Calculated properties

AlN(10-10), with one F on each top Al and one H on each top N, after replacing 1.1 N per nm² by 3 F each, removal of one surface atom as AlF3(g), 0.93 nm^2 surface supercell | HSE06//r2SCAN+rVV10 (remark: not checked against measurements; a rebuilt layer, which a real surface needn't reach; an upper bound) | energy of removal at the most favourable site found, using surface ligands where any are needed 1.44 eV
a bilayer of α-In2Se3 (fourfold side up) on α-In2Se3 (fourfold side down) in AbBcA BaCcB stacking, sites lettered from the bottom, anions in capitals | rev-vdW-DF2 in Quantum ESPRESSO on VASP's geometries (remark: not checked against measurements; a layer's own planes slip at some shifts, so it may keep its form only by symmetry) | potential step ΔV (upper minus lower vacuum) 31.2 mV
orthorhombic-phase Hf0.5Zr0.5O2 layer contacted on both sides by W(001), with oxygen added at 6.0 atoms nm⁻², Zr atom (bonded to 7 O at 2.04 to 2.33 Å; 3.1 Å into the orthorhombic Hf0.5Zr0.5O2 from the electrode's outer plane that the polarization points towards) in a stack | LAK ΔSCF on r2SCAN geometries (remark: atoms' shifts narrowly missed their lab check; one small model of the interface; the stack has a lower, rebuilt form; a final state screened by an electron from the metal, up to 1 eV under the poorly screened one; the oxide's binding energies are probably too high) | Fermi-referenced Zr 3d binding energy of the solid minus the vacuum-referenced value for ZrF4 gas -9.19 eV
monoclinic P21/c HfO2 doped with 75% Zr on the cation sites, fully relaxed Zr24Hf8O64 supercell, one special quasi-random structure | LDA | smallest pseudocubic lattice constant 5.076 angstrom | bpc (apc ≤ bpc ≤ cpc) 5.171 angstrom | longest pseudocubic lattice parameter 5.234 angstrom